Simulation summary

With rev-vdW-DF2, we obtain for the reaction MoCp(CO)2(NO)* → MoCp(CO)(NO)* + CO* on Mo(321) precovered with 6.6 CO per nm² (1.67 nm² cell) (remark: the saddle has no imaginary mode on a rigid slab) a breaking Mo-C bond distance at the TS of 3.18 angstrom, a q$_{ads}$(TS), net Bader charge of -2.78 e and a ΔE$_{ZPE}$‡ for the forward reaction of -0.02 eV.